First-principles data

| Crystal | Symmetry | Theory | Result |
|---|---|---|---|
| C7H4Cl5FOTi | P21/c | r²SCAN+rVV10 | average net Bader charge per Ti atom 2.12 e; average net Bader charge per H atom 0.12 e; average net Bader charge per C atom 0.24 e; average net Bader charge per O atom -1.23 e; average net Bader charge per Cl atom -0.46 e; average net Bader charge per F atom -0.68 e |
| Rb2BiCuBr6 | Fm-3m | r²SCAN+rVV10 | calculated lowest direct bandgap including spin-orbit interaction 1.14 eV |
| C20H15N3O | P-1 | r²SCAN+rVV10 shifted to the HSE06 gap | n at 589 nm along the indicatrix axis 49° from the crystallographic c axis 1.72; RI at 589 nm (vibration direction 9° from b) 1.93; refractive index at 589 nm in a direction 31° from the a axis 2.08 |
| Nb2Fe3Ir | R-3m | r²SCAN | average Bader volume per Nb atom 14.7 Å3; average Bader volume per Fe atom 12.2 Å3; average Bader volume per Ir atom 20.0 Å3 |
| Hf4NSe5 | C2/m | r²SCAN | reflectance at a wavelength of 450 nm 41 %; reflectance at a wavelength of 550 nm 43 %; reflectance at a wavelength of 633 nm 41 %; reflectance at a wavelength of 650 nm 40 % |
| InAl2As3 | Cc | r²SCAN+rVV10 | b-axis electron effective mass 0.21 m_0; effective mass of electrons at an angle of 31° to the normal of the (100) plane 0.23 m_0; conduction-band effective mass at 31° from the c axis 0.36 m_0 |
| NiTeS | Pmn21 | r²SCAN | 3d-projected electron count per Ni site in the occupied bands 8.7; centroid of the occupied Ni 3d PDOS (E_VBM = 0) -2.81 eV; 5s-projected electron count per Te site in the occupied bands 1.9; centroid of the occupied Te 5s PDOS (E_VBM = 0) -12.17 eV; 5p-projected electron count per Te site in the occupied bands 4.1; centroid of the occupied Te 5p PDOS (E_VBM = 0) -4.21 eV |
| SrIn6Sn | Cmmm | r²SCAN | Fermi-level DOS projected onto Sr 4d orbitals (per eV per Sr atom) 0.42; Fermi-level DOS projected onto In 5s orbitals (per eV per In atom) 0.10; Fermi-level DOS projected onto In 5p orbitals (per eV per In atom) 0.36; Fermi-level DOS projected onto Sn 5s orbitals (per eV per Sn atom) 0.078; Fermi-level DOS projected onto Sn 5p orbitals (per eV per Sn atom) 0.43 |